Calculated properties

* V8K2O21 [C2/m, no. 12]: r2SCAN shifted to the HSE06 gap refractive index at 589 nm (at 19° from a) 2.31, refractive index at 589 nm (at 18° from c) 2.41, refractive index at 589 nm (along b) 2.59
* V3Nb2Cu15S20 [P-42m, no. 111]: r2SCAN shifted to the HSE06 gap refractive index at 589 nm (across c) 2.91, refractive index at 589 nm (along c) 2.90
* CuP4S3Br [Cmce]: r2SCAN+rVV10 shifted to the HSE06 gap refractive index at 589 nm (along a) 2.53, refractive index at 589 nm (along b) 2.75, refractive index at 589 nm (along c) 2.50
* CrSbSe [P21/c, no. 14]: r2SCAN shifted to the HSE06 gap refractive index at 589 nm (at 48° from a) 4.18, refractive index at 589 nm (along b) 4.80, refractive index at 589 nm (at 32° from c) 5.14
* C18H14BrNO [P21]: r2SCAN+rVV10 shifted to the HSE06 gap refractive index at 589 nm (at 31° from c) 2.02, refractive index at 589 nm (along b) 2.02, refractive index at 589 nm (at 23° from a) 2.73
* Cs2Sr(N3)4 [Cmcm]: r2SCAN shifted to the HSE06 gap refractive index at 589 nm (along a) 2.11, refractive index at 589 nm (along b) 1.68, refractive index at 589 nm (along c) 1.67
* Bi2CaO4 [R3m, no. 160]: r2SCAN shifted to the HSE06 gap + SOC refractive index at 589 nm (across c) 2.62, refractive index at 589 nm (along c) 2.66
* Fe2RbSe3 [Cmcm, no. 63]: r2SCAN+rVV10 shifted to the HSE06 gap refractive index at 589 nm (along a) 3.32, refractive index at 589 nm (along b) 2.75, refractive index at 589 nm (along c) 3.35
* NpIn2ScO8 [Cmmm, no. 65]: r2SCAN shifted to the HSE06 gap + SOC refractive index at 589 nm (along a) 2.39, refractive index at 589 nm (along b) 2.23, refractive index at 589 nm (along c) 2.43
* C16H10CuN12 [P-1, no. 2]: r2SCAN+rVV10 shifted to the HSE06 gap refractive index at 589 nm (at 44° from a) 1.61, refractive index at 589 nm (at 46° from b) 1.90, refractive index at 589 nm (at 41° from c) 2.04
* YbCs2BrCl3 [I4mm, no. 107]: r2SCAN shifted to the HSE06 gap + SOC refractive index at 589 nm (across c) 1.74, refractive index at 589 nm (along c) 1.70
* Rb2K3NpO6 [C2/m]: r2SCAN shifted to the HSE06 gap refractive index at 589 nm (at 18° from a) 1.82, refractive index at 589 nm (along b) 1.82, refractive index at 589 nm (at 40° from c) 1.84
* C8H9NO6 [Pc]: r2SCAN+rVV10 shifted to the HSE06 gap refractive index at 589 nm (at 47° from a) 1.59, refractive index at 589 nm (along b) 1.73, refractive index at 589 nm (at 41° from c) 1.81
* C14H7NaO8 [P-1]: r2SCAN+rVV10 shifted to the HSE06 gap refractive index at 589 nm (at 34° from a) 1.60, refractive index at 589 nm (at 42° from c) 2.11, refractive index at 589 nm (at 46° from b) 2.35
* Cl [Cmce]: r2SCAN+rVV10 shifted to the HSE06 gap refractive index at 589 nm (along a) 1.58, refractive index at 589 nm (along b) 1.95, refractive index at 589 nm (along c) 2.40
* VBO4 [P-1, no. 2]: r2SCAN shifted to the HSE06 gap refractive index at 589 nm (at 40° from b) 2.06, refractive index at 589 nm (at 46° from c) 2.07, refractive index at 589 nm (at 34° from a) 2.10
* PuY6O12 [R-3, no. 148]: r2SCAN shifted to the HSE06 gap refractive index at 589 nm (across c) 2.07, refractive index at 589 nm (along c) 2.01
* FeBPO6H2 [P3221, no. 154]: r2SCAN+U shifted to the HSE06 gap refractive index at 589 nm (across c) 1.65, refractive index at 589 nm (along c) 1.67
* Pt4Ti2HfSb4 [I-42m, no. 121]: r2SCAN shifted to the HSE06 gap refractive index at 589 nm (across c) 5.45, refractive index at 589 nm (along c) 5.29
* Hf2Pd2GaBi [I-42d]: r2SCAN shifted to the HSE06 gap + SOC refractive index at 589 nm (across c) 4.88, refractive index at 589 nm (along c) 5.14
* K4V2O5S2 [C2/m]: r2SCAN shifted to the HSE06 gap refractive index at 589 nm (nearly perpendicular to the ab plane) 1.86, refractive index at 589 nm (along b) 1.92, refractive index at 589 nm (at 8° from a) 2.26
* Na3Y3HfSe8 [R-3m]: r2SCAN+rVV10 shifted to the HSE06 gap refractive index at 589 nm (across c) 2.72, refractive index at 589 nm (along c) 2.44
* Ba3P3O10Br [P212121, no. 19]: r2SCAN shifted to the HSE06 gap refractive index at 589 nm (along a) 1.69, refractive index at 589 nm (along b) 1.71, refractive index at 589 nm (along c) 1.69
* CaCe2S2F4 [I4/mmm]: r2SCAN shifted to the HSE06 gap refractive index at 589 nm (across c) 2.37, refractive index at 589 nm (along c) 1.98